Task: estimate the RPBE//rev-vdW-DF2 result for the surface reaction CH2C(CH)CH2O(ads) + O(ads) → CH2C(C)CH2O(ads) + OH(ads) on Ru(10-15).
Answer: activation barrier from the separately adsorbed reactants 1.28 eV

Task: estimate the B3LYP-D4/C-PCM result for the first intermediate in the aqueous cleavage of the Si-N bond of Si(NH2)3-NHSi(NH2)3 (a cluster model of silicon nitride) by HF with H3O⁺ (3 further explicit waters, etchant at 1 mol/L, its parts already together, associative path; at this point: adduct).
Answer: Si-N distance (bond to the leaving group) 1.749 Å, Si-F distance (new bond) 1.732 Å and angle between the new bond and the bond to the leaving group 91 degrees